Computed values

compound & method & remark & result \\
\hline
the reaction Ru(cyclo[C(CHCH3)CHCHCHCH])(EtCp)* → Ru(EtCp)* + cyclo[C(CHCH3)CHCHCHCH]* on Ru(0001) & rev-vdW-DF2 & this method missed its lab check & reaction barrier measured from the adsorbed reactant 0.10 eV \\
elementary step CO* -> C* + O* on the Mo(321) surface & rev-vdW-DF2 & this method missed its lab check & reaction barrier measured from the adsorbed reactant 0.55 eV; apparent activation barrier, referenced to the gas-phase reactant -1.68 eV \\